DFT results

We ran PBEsol+DMFT on Fe2CoRu5Ga8 [I4/mmm] and found that its largest long-lived d-shell local moment in the paramagnetic state is 1.593 μB, its maximum equal-time d-shell moment is 2.197 μB and its m*/m_band is 2.507. We ran PBEsol+DMFT on a neutral Fe vacancy (V_Fe) in Fe2IrCo5 [I4/mmm] (32-atom cell) and found that its largest long-lived d-shell local moment in the paramagnetic state is 2.470 μB and its maximum equal-time d-shell moment is 2.725 μB. We ran PBEsol+DMFT on the (010) face of LiAg3Ru2O6 [C2/m] (8.9 Å film) and found that its largest long-lived d-shell local moment in the paramagnetic state is 0.706 μB and its maximum equal-time d-shell moment is 1.578 μB. We ran PBEsol+DMFT on CrFeCo4 [P-1] and found that its largest long-lived d-shell local moment in the paramagnetic state is 0.604 μB, its maximum equal-time d-shell moment is 2.059 μB and its m*/m_band is 1.597. We ran PBEsol+DMFT on MoIn2SbO8 [Cmmm] (remark: not the ground state) and found that its largest long-lived d-shell local moment in the paramagnetic state is 0.919 μB and its maximum equal-time d-shell moment is 1.656 μB. When MnPd2Al4 [C2/m] is calculated with PBEsol+DMFT, the largest long-lived d-shell local moment in the paramagnetic state is 2.622 μB and the maximum equal-time d-shell moment is 2.992 μB. When a neutral Cl vacancy (next to 6 Cs) in Cs3MnCl5 [I4/mcm] (36-atom cell) is calculated with PBEsol+DMFT, the largest long-lived d-shell local moment in the paramagnetic state is 4.847 μB and the maximum equal-time d-shell moment is 4.862 μB. We ran PBEsol+DMFT on the (110) face of VCr2Mn [F-43m] (6.0 Å film) and found that its largest long-lived d-shell local moment in the paramagnetic state is 4.182 μB and its maximum equal-time d-shell moment is 4.304 μB. We ran PBEsol+DMFT on the (001) face of CoCu8 [I4/mmm] (5.3 Å film) and found that its largest long-lived d-shell local moment in the paramagnetic state is 1.791 μB and its maximum equal-time d-shell moment is 1.905 μB. When the (111) face of L12 Mn3Sb [Pm-3m] (6.5 Å film) is calculated with PBEsol+DMFT, the largest long-lived d-shell local moment in the paramagnetic state is 3.497 μB and the maximum equal-time d-shell moment is 3.646 μB. We ran PBEsol+DMFT on VMnRuCo [F-43m] and found that its largest long-lived d-shell local moment in the paramagnetic state is 3.424 μB and its maximum equal-time d-shell moment is 3.616 μB. When Fe2SiGe [P21] is calculated with PBEsol+DMFT, the largest long-lived d-shell local moment in the paramagnetic state is 0.547 μB, the maximum equal-time d-shell moment is 1.733 μB and the m*/m_band is 1.689. We ran PBEsol+DMFT on the (010) face of IrPdSi2 [Pmc2_1] (12.1 Å film) and found that its largest long-lived d-shell local moment in the paramagnetic state is 0.020 μB, its maximum equal-time d-shell moment is 0.783 μB and its m*/m_band is 1.006. When Hf at the Ti position (Hf_Ti) in TiTaSn4 [I4/mcm] (1 in 4) is calculated with PBEsol+DMFT, the largest long-lived d-shell local moment in the paramagnetic state is 0.254 μB and the maximum equal-time d-shell moment is 1.621 μB. We ran PBEsol+DMFT on the (100) face of BaMn2Ge2 [I4/mmm] (4.0 Å film) and found that its largest long-lived d-shell local moment in the paramagnetic state is 3.412 μB and its maximum equal-time d-shell moment is 3.576 μB. When ZrTi7O4 [P3m1] is calculated with PBEsol+DMFT, the largest long-lived d-shell local moment in the paramagnetic state is 0.105 μB, the maximum equal-time d-shell moment is 1.574 μB and the m*/m_band is 1.208. We ran PBEsol+DMFT on a neutral Sc vacancy (20-fold site) in Sc3Fe7Ga2 [C2/m] (36-atom cell) and found that its largest long-lived d-shell local moment in the paramagnetic state is 1.357 μB and its maximum equal-time d-shell moment is 2.171 μB. When MgVO3 [Cmcm] is calculated with PBEsol+DMFT, the largest long-lived d-shell local moment in the paramagnetic state is 1.014 μB and the maximum equal-time d-shell moment is 1.585 μB. When the (001) face of Mn2CuAs2O8 [P-1] (6.2 Å film) is calculated with PBEsol+DMFT, the largest long-lived d-shell local moment in the paramagnetic state is 4.845 μB and the maximum equal-time d-shell moment is 4.860 μB. When ErCrO4 [I41/a] is calculated with PBEsol+DMFT, the largest long-lived d-shell local moment in the paramagnetic state is 0.939 μB, the maximum equal-time d-shell moment is 1.792 μB and the m*/m_band is 2.414. When N substituting for C in Y2MnAuC [P4/mmm] (1 in 6) is calculated with PBEsol+DMFT, the largest long-lived d-shell local moment in the paramagnetic state is 3.132 μB and the maximum equal-time d-shell moment is 3.385 μB. We ran PBEsol+DMFT on Ru2Ni3Cu2 [R-3m] and found that its largest long-lived d-shell local moment in the paramagnetic state is 0.328 μB and its maximum equal-time d-shell moment is 1.577 μB. When YCo2P2 [P4/nmm] is calculated with PBEsol+DMFT, the largest long-lived d-shell local moment in the paramagnetic state is 0.331 μB and the maximum equal-time d-shell moment is 1.417 μB. When the (100) face of FePd6Zn5 [C2/m] (6.5 Å film) is calculated with PBEsol+DMFT, the largest long-lived d-shell local moment in the paramagnetic state is 2.802 μB and the maximum equal-time d-shell moment is 2.889 μB.